Computed values

According to r2SCAN+rVV10, a Cl atom (bonded to B) of intact adsorbed BCl3 on hydroxylated (0001) surface of wurtzite ZnO with 5.6 bridging OH groups per nm² (coverage 0.92 per nm²) (remark: the slab has an unscreened polarization field; at best metastable, as a reacted form is lower; a bond of the surface opens) has a bond length Cl-B of 1.82 Å and a height above the adsorbate-free surface's top heavy atom of 3.2 Å.
According to harmonic transition-state theory on rev-vdW-DF2, the reaction MoO2(acac)2* → MoO2(CH3C(O)CHC(CH2)O)(acac)* + H* on Mo(321) precovered with 5.4 Al per nm² (1.67 nm² cell, acac: acetylacetonate) (remark: this method missed its lab check on clean surfaces' barriers; may be too fast, as any rise to the separated fragments isn't counted) has a log10 of the forward rate constant in s⁻¹ (200 °C) of 12.3, a log10 of the forward rate constant in s⁻¹ (300 °C) of 12.4, a log10 of the forward rate constant in s⁻¹ (400 °C) of 12.5 and a log10 of the reaction probability per collision from the gas (300 °C) of 0.0.
According to r2SCAN+rVV10, the band of the umbrella of CH3 bonded to C (mixed with the wag of CH2 bonded to C and N; 2 modes per cell) at the reacting site after the step O-H* + SiMe3(NEt2) → O-SiMe2(NEt2)* + CH4 on α-cristobalite SiO2(101) with 4.9 single silanols per nm² (1.6 nm² cell) (remark: the product may have lower forms) has a share of the named motion in the band of 76 %.
At the HSE06 ΔSCF level, a Si atom (bonded to 1 O at 1.72 Å, 1 H at 1.73 Å and 3 Si at 2.32 to 2.36 Å; bonded to the added H; 1.2 Å into the Si from the interface) at interstitial H (charge -1; 2.6 Å into the Si from the interface) in a stack of Si(110) with an overlayer of SiO2 (remark: atoms' shifts narrowly missed their lab check; one small model of the interface; the frozen core made Si's shifts 12% too large in test molecules) shows a core-level Si 2p binding-energy shift (relative to the same atom without the defect) of -1.07 eV.